Calculated properties

| Formula | Space group | Case | Method | Remark | Result |
|---|---|---|---|---|---|
| reaction Ni(CH2CHCH2)(Cp)* → Ni(CH2CCH2)(Cp)* + H* on Ni-terminated δ-Ni2Si(100) (axes b < a < c) precovered with 2.9 N(CH3)2 per nm² | - | supercell area of 1.05 nm² | harmonic transition-state theory on rev-vdW-DF2 | this method missed its lab check on clean surfaces' barriers; the layer rearranges into a higher form than its reference, and a lower one may exist; may be too fast, as any rise to the separated fragments isn't counted | log10 of the reactive uptake coefficient at 300 °C, excluding site blocking by the layer -3.2 |
| otherwise clean AlN(10-10) | - | reaction Cl* + H* → HCl(g) (recombinative desorption) at two top atoms that face each other across a trough (Al-Cl and N-H), 1.23 nm² cell | r2SCAN+rVV10 | - | post-step minus pre-step surface dipole moment per cell (outward positive, any released gas excluded) 0.27 e Å |
| second intermediate in the aqueous cleavage of the Si-O bond of SiF3-OAl(OH)3⁻ (a cluster model of a silicate of Al) by acid hydrolysis with H3O⁺ | - | 3 further explicit waters, etchant at 1 mol/L, associative path; at this point: adduct | ωB97M-V/SMD//B3LYP-D4 | - | Wiberg bond index (WBI) for the Si-O bond to the departing group 0.57; partial charge on the central Si from IAO population analysis 2.02 e; partial charge on the leaving oxygen from intrinsic atomic orbital analysis -0.88 e |
| dissociation of adsorbed H2O into adsorbed OH and H on (CH3)3CN-precovered Mo(321) (3.0 (CH3)3CN per nm²) | - | supercell area of 1.67 nm² | harmonic transition-state theory on r2SCAN+rVV10//rev-vdW-DF2 | the same calculation in rev-vdW-DF2 missed its lab check on clean surfaces' barriers; the layer rearranges into a lower form than its reference; the layer has a lower arrangement that the search missed; counts from the reactant's rearranged layer; the top may be too high, as its layer is in a higher form than the reactant's; the search may have missed a lower arrangement of the layer | decadic logarithm of the forward rate coefficient in s⁻¹ at 200 °C 10.8; decadic logarithm of the forward rate coefficient in s⁻¹ at 300 °C 11.1; decadic logarithm of the forward rate coefficient in s⁻¹ at 400 °C 11.3 |
| O vacancy in the near-interface region of crystalline monoclinic ZrO2(001) on amorphous SiO2 | - | distance to interface 2 = 1.9 Å, in a-SiO2, Si coordination number 2 | r²SCAN | one site in one model; a metastable level in HSE06; not converged with the cell's size; the same calculation in HSE06 missed its lab check | (+2/+1) charge transition level above the VBM of monoclinic ZrO2 3.47 eV |
| SiGe oxide etching by aqueous HF plus H3O⁺ (cluster Ge(OH)F2-OSiH3, Ge-O bond broken) | - | explicit solvation by 3 extra waters, 1 molar etchant in preassociated form, associative channel | LC-ωPBE-D3(BJ)/SMD//B3LYP-D4 | this method missed its lab check; in ωB97M-V/SMD it lies below a neighboring minimum, so is no barrier from that side | first transition-state free energy with respect to infinitely separated reactants (germanium–fluorine bond formation and hydrogen transfer, 25 °C) 32.9 kJ mol⁻¹; TS3 Gibbs energy vs. free reactants (2 H transfers, 25 °C) -6.9 kJ mol⁻¹ |
| Si(100)-(2×1) fully terminated by H–Si–Si–NH2 dimers, all oriented the same way along the row | - | reaction N-H* + ZrCp(NMe2)3 → N-Zr(C5H5)(NMe2)2* + HNMe2 (first ligand exchange), cell area 1.18 nm² | RPBE//r2SCAN+rVV10 | r2SCAN+rVV10 missed its lab check on barriers | forward barrier from the adsorbed state 1.28 eV; energy of the transition state with respect to the infinitely separated reactants 1.73 eV; transition-state energy relative to the adsorbed products 0.53 eV; overall activation energy (maximum energy increase from any state to any later state, including desorption) 1.73 eV |
| zinc-blende InP | F-43m | Be on In's site next to P on In's site, in its lowest form at each charge | HSE06 | - | defect level E(+1/0) − E_v, hydrostatic strain with ΔV/V₀ = -1.5% 1.155 eV; defect level E(+1/0) − E_v, hydrostatic strain with ΔV/V₀ = +1.5% 1.124 eV; ε(+1/0) − E_VBM at -2% (001) biaxial strain, lowest-energy orientation 1.084 eV; ε(+1/0) − E_VBM at +2% (001) biaxial strain, lowest-energy orientation 0.978 eV; defect level E(+1/0) − E_v in the most stable orientation, uniaxially stressed along [110] to -1% strain 1.067 eV; defect level E(+1/0) − E_v in the most stable orientation, uniaxially stressed along [110] to +1% strain 1.067 eV |
| F-terminated m-HfO2(-111) (18.3 F nm⁻²) | - | C atom (bonded to 3 H and N; C-N 1.45 Å; one of 9 alike) of intact adsorbed Ta(NMe2)5, areal coverage of 0.76 per square nanometer | HSE06 ΔSCF on r2SCAN+rVV10 geometries | not checked against measurements; the surface is metastable, as it has a lower form; a bond of the surface opens | C 1s XPS binding-energy shift relative to C bonded to 3 H and N in gas-phase pentakis(dimethylamino)tantalum 2.96 eV |
| clean diamond(100)-(2×1) surface with symmetric dimers | - | C atom (in C2H3O2; bonded to 2 O and C, and to C of the surface) of reacted acetic acid (split into C2H3O2 (on C) and H (on C)), areal coverage of 0.99 per square nanometer | HSE06 ΔSCF on r2SCAN+rVV10 geometries | other products may be lower | C 1s core ionization energy (relative to the vacuum level of the surface with no adsorbate, calibrated using one experimental peak) 293.33 eV; C 1s chemical shift referenced to the substrate's own C 1s line 2.33 eV |
| C2H5* fragmentation step giving CH3* + CH2* on a RuAl(110) slab with an Al/Ru mixed termination | - | - | harmonic transition-state theory on rev-vdW-DF2 | this method missed its lab check on barriers | decadic logarithm of the forward rate coefficient in s⁻¹ at 200 °C 2.1; decadic logarithm of the forward rate coefficient in s⁻¹ at 300 °C 4.2; decadic logarithm of the forward rate coefficient in s⁻¹ at 400 °C 5.6; common logarithm of the rate constant of the back reaction in s⁻¹ per site, at 300 °C and unit coverages 3.7 |
| ordered Ga0.25Al0.75P | #215 | N_{i} defect, alloy with ordered site occupancies | DD-RSH-CAM | a lower state may be missing; a charge may not be stable; this method missed its lab check | (2+/+) CTL above the VBM 0.22 eV; (2+/+) CTL below the CBM 2.24 eV |
| amorphous GeSe | - | reaction Ge-Ge + H2O → Ge-OH + H-Ge of one molecule with one Ge-Ge bond, at the bond with the lowest transition state found | PBE0-D3(BJ) on r2SCAN+rVV10 geometries | barely checked against measurements; a learned potential made the glass; probably about 0.2 eV too low, to judge by coupled cluster on molecules | activation energy E_a from the lowest-energy pre-reaction state at the bond 0.48 eV |
| zinc-blende GaSb | F-43m | vacancy of Ga, charge -3, atom: Sb with 3 Ga at 2.63 to 2.64 Å, 2.3 Å from the defect | r2SCAN ΔSCF | such values missed their lab check, which had only other elements; one k-point can split like atoms by about 0.3 eV | Sb 3d XPS chemical shift relative to the defect-free host -1.08 eV; Sb 3d initial-state CLS vs. defect-free bulk -1.06 eV; core-hole screening component of the antimony 3d XPS chemical shift vs. the defect-free crystal -0.02 eV |
| a-InGaZnO (In:Ga:Zn = 2:1:2) | - | H atom (of a hydroxyl; nearest O at 0.991 and 1.71 Å; its O has Zn at 2.02 Å (which has 5 O), In at 2.33 Å (5 O), In at 2.33 Å (5 O)) at interstitial H (charge -1; as a hydroxyl; nearest metals Zn at 2.5 Å, In at 2.7 Å, In at 2.8 Å, In at 3.0 Å and Zn at 3.1 Å) | LAK on r2SCAN geometries | such values missed their lab check, which had only other elements; a learned potential made the glass; metals trap two of the electrons, and in HSE06 such forms are almost never as stable as charge +1; includes a lasting rearrangement of the glass | nuclear quadrupole coupling constant C_Q of ²H 0.217 MHz; electric-field-gradient (EFG) asymmetry η 0.03 |
| a Si dangling bond (backed by three C) near the interface of SiO2 on 4H-SiC(11-20) | - | 0.8 Å into the 4H-SiC from interface 1, total charge 0, reaction: Si-H + HF → Si-F + H2 | r²SCAN | one path at one site in one model; not checked against measurements | initial state (IS) energy with the noninteracting neutral passivated defect and HF gas molecule as the reference -0.25 eV; E(TS) w.r.t. isolated passivated site (q = 0) + gas-phase HF 1.72 eV; energy of the final configuration relative to an isolated uncharged passivated centre and one HF molecule in vacuum 0.30 eV; reaction energy referenced to isolated reactants, with the products fully separated -1.24 eV |